Q: What does PBEsol give for orthorhombic ordered ZnSe0.5Te0.5 (Pmn2_1, no. 31)?
A: The formation energy is -0.51 eV per atom.

Task: estimate the PBE result for trigonal Na2GaAlO4 (P-3m1, no. 164).
Answer: formation energy -1.87 eV per atom

Task: estimate the LDA result for trigonal CrMoN2 (P-3m1, no. 164) (remark: doubtful: it includes the strain energy of another functional's geometry).
Answer: formation energy -0.84 eV per atom

Q: What does LAK give for orthorhombic BaCaZrNbO6 (Amm2, no. 38) (superlattice with 2/2 periodicity) (remark: doubtful: it includes the strain energy of another functional's geometry)?
A: The formation energy is -3.33 eV per atom.

Task: estimate the PBE result for monoclinic IrPtNi2GeSi3 (Pm, no. 6) (superlattice with 1/1 periodicity) (remark: doubtful: it includes the strain energy of another functional's geometry).
Answer: formation energy -0.52 eV per atom

Q: What does PBEsol give for AlInGaP3 (Pc) (2 + 2 superlattice)?
A: The formation energy is -0.38 eV per atom.

Task: estimate the BLYP result for Mn2Al2SiGe (P4mm) (1 + 1 superlattice) (remark: doubtful: it includes the strain energy of another functional's geometry).
Answer: formation energy -0.15 eV per atom

Q: What does MACE-MPA-0 (machine-learned potential) give for a 2D sheet of PbBr2 (remark: doubtful: it includes the strain energy of another functional's geometry)?
A: The formation energy is -1.10 eV per atom.

Q: What does PBEsol give for hexagonal Y2Fe2CuNi6Pt (P-6m2, no. 187) (superlattice with 2/2 periodicity)?
A: The formation energy is -0.28 eV per atom.

Task: estimate the r2SCAN+D3(BJ) result for trigonal HfTiSe2Te2 (P3m1, no. 156).
Answer: formation energy -1.16 eV per atom

Q: What does PBEsol give for hexagonal Ta3CN2 (P-6m2, no. 187)?
A: The formation energy is -1.02 eV per atom.

Q: What does PBE give for hexagonal Zr2MoWN4 (P-6m2, no. 187) (superlattice with 1/1 periodicity)?
A: The formation energy is -0.84 eV per atom.

Task: estimate the PET-MAD-S 1.6 (machine-learned potential) result for hexagonal TaSnC2 (P6_3mc, no. 186).
Answer: formation energy 0.36 eV per atom

Q: What does PBE give for monoclinic CdHg2Zn3Se3S3 (Cm, no. 8) (superlattice with 2/2 periodicity)?
A: The formation energy is -0.49 eV per atom.

Q: What does PET-MAD-S 1.6 (machine-learned potential) give for rhombohedral ordered Hf0.5Zr0.5H2 (R-3m, no. 166)?
A: The formation energy is -0.56 eV per atom.

Q: What does PBE give for orthorhombic IrPd (Pmmn, no. 59) (superlattice with 2/2 periodicity) (remark: doubtful: it includes the strain energy of another functional's geometry)?
A: The formation energy is 0.10 eV per atom.

Task: estimate the r2SCAN result for NiAs-type NiBi.
Answer: formation energy 0.03 eV per atom
When it is measured, the formation enthalpy is -1.85 kcal/mol (298 K).

Task: estimate the PET-OMat-S+D3(BJ) (machine-learned potential) result for a sheet of Bi2S3.
Answer: formation energy -0.41 eV per atom

Q: What does PBEsol give for monoclinic CdHgZn2Se2Te2 (Pm, no. 6) (superlattice with 1/1 periodicity)?
A: The formation energy is -0.41 eV per atom.

Q: What does LAK give for cubic Laves phase SrPd2 (remark: doubtful: it includes the strain energy of another functional's geometry)?
A: The formation energy is -0.59 eV per atom.

Task: estimate the LDA result for In2Ga2Sb3As (Pm) (2 + 2 superlattice).
Answer: formation energy -0.11 eV per atom

Q: What does PBE give for tetragonal AgIr (P4/mmm, no. 123) (superlattice with 3/3 periodicity)?
A: The formation energy is 0.15 eV per atom.

Task: estimate the SevenNet-0 (machine-learned potential) result for orthorhombic Al2PBr (Pmn2_1, no. 31).
Answer: formation energy -0.42 eV per atom

Task: estimate the PET-OMat-S (machine-learned potential) result for tetragonal YRhAs (I4_1md, no. 109).
Answer: formation energy -1.07 eV per atom

Q: What does LDA give for MnFe3Ni3Co (Amm2) (1 + 1 superlattice) (remark: doubtful: it includes the strain energy of another functional's geometry)?
A: The formation energy is 0.16 eV per atom.

Q: What does MACE-MPA-0 (machine-learned potential) give for tetragonal MnNi3Al4 (P4/mmm, no. 123)?
A: The formation energy is -0.56 eV per atom.

Q: What does r2SCAN give for tetragonal AgPtCuAl (P4/mmm, no. 123) (superlattice with 1/1 periodicity) (remark: doubtful: it includes the strain energy of another functional's geometry)?
A: The formation energy is -0.38 eV per atom.

Task: estimate the SevenNet-0 (machine-learned potential) result for tetragonal Be8Cu2MgCd (P-4m2, no. 115) (superlattice with 1/1 periodicity).
Answer: formation energy -0.01 eV per atom

Task: estimate the PET-MAD-S 1.6 (machine-learned potential) result for monoclinic Hf3ZrSiCN2 (Pm, no. 6) (superlattice with 1/1 periodicity).
Answer: formation energy -1.20 eV per atom

Task: estimate the r2SCAN result for tetragonal NbRu2Al (P4/mmm, no. 123) (remark: doubtful: it includes the strain energy of another functional's geometry).
Answer: formation energy -0.63 eV per atom

Q: What does PBE give for rhombohedral Hg2PbGeO6 (R32, no. 155) (superlattice with 2/2 periodicity)?
A: The formation energy is -0.69 eV per atom.

Task: estimate the rSCAN result for orthorhombic ordered NiGe0.5Si0.5 (Pmn2_1, no. 31) (remark: doubtful: it includes the strain energy of another functional's geometry).
Answer: formation energy -0.35 eV per atom